Computed values

With HSE06-D3(BJ)//r2SCAN+rVV10 with a ωB97M-V cluster correction, we obtain for the etch step (*N)2(*NH)SiF + HF(g) → (*N)(*NH)SiF2 + *NH (HF breaking the Si-N back bond (to *N)) on (0001) surface of β-Si3N4 terminated by OH (6.0 nm⁻²) and NH (6.0 nm⁻²) (1.50 nm² cell) (remark: r2SCAN+rVV10 missed its lab check on barriers; a higher saddle may lie on the way; the saddle may be that of another motion; the surface is metastable, as it has a lower form) an intrinsic activation barrier (referenced to the adsorbed reactants) of 1.34 eV.

With HSE06-D3(BJ)//r2SCAN+rVV10, we obtain for the reaction O-H* + AlMe3 → O-AlMe2* + CH4 (first ligand exchange) on dried amorphous SiO2, with strained, exposed Si and 1.4 free OH per nm² (1.45 nm² cell) (remark: r2SCAN+rVV10 missed its lab check on barriers; one patch of a glass that a learned potential made) a transition-state energy relative to the adsorbed state of 0.40 eV, an ETS − E(separated reactants) of -0.67 eV and a barrier for the back reaction of the adsorbed products of 1.74 eV.

With RPBE//r2SCAN+rVV10, we obtain for the etch step (*Ge)2(*GeH)Ge(OCH3) + HF(g) → (*Ge)2GeF(OCH3) + *GeH2 (HF breaking the Ge-Ge dimer bond) on H-terminated Ge(100)-(2×1) (one H per dimer atom) (1.28 nm² cell) (remark: r2SCAN+rVV10 missed its lab check on barriers) an intrinsic activation barrier (referenced to the adsorbed reactants) of 1.48 eV, an energy of the transition state with respect to the infinitely separated reactants of 1.18 eV and a backward activation energy Ea,b of 1.30 eV.

Calculations on the etch step (*Si)2(*SiBr)SiBr + Cl2(g) → (*Si)2SiBrCl + *SiBrCl (Cl2 breaking the Si-Si dimer bond) on Br-terminated Si(100)-(2×1) (one Br per dimer atom) (1.18 nm² cell) with r2SCAN+rVV10 (remark: this method missed its lab check on barriers; a lower path may exist) yield an intrinsic activation barrier (referenced to the adsorbed reactants) of 0.95 eV, an energy of the transition state with respect to the infinitely separated reactants of 0.75 eV, a backward activation energy Ea,b of 1.68 eV and an effective activation energy Ea,eff (greatest rise from any state to any later state) of 0.95 eV.

With r2SCAN+rVV10, we obtain for the reaction O-H* + (O)2AlEt* → (O)3Al* + C2H6 (later ligand exchange; following O-H* + AlEt3 → O-AlEt2* + C2H6 and then O-H* + O-AlEt2* → (O)2AlEt* + C2H6; the grafted Al is bonded to two O and one OH of the surface) on hydroxylated α-Al2O3(0001) with 15.3 bridging OH/nm² (1.37 nm² cell) (remark: this method missed its lab check on barriers) an E_act of 1.04 eV and a barrier for the back reaction of the adsorbed products of 1.31 eV.

Calculations on the reaction SnH3* → SnH2* + H* (decomposition of an adsorbed fragment; the group's H moves to a surface Si atom that is three or more bonds from its site, and its Sn atom bonds to a surface Si atom that is two bonds from its site) at the two atoms of one dimer (Si-SnH3 and Si-H) on otherwise clean Si0.5Ge0.5(001)-(2×1) coherently strained to Si (−2.0% strain) (2.36 nm² cell) with r2SCAN+rVV10 (remark: this method missed its lab check on barriers; a state with two lone dangling bonds may have a lower, spin-polarized form; one random arrangement of the alloy) yield an E_act of 0.30 eV and a ΔE‡_rev of 1.43 eV.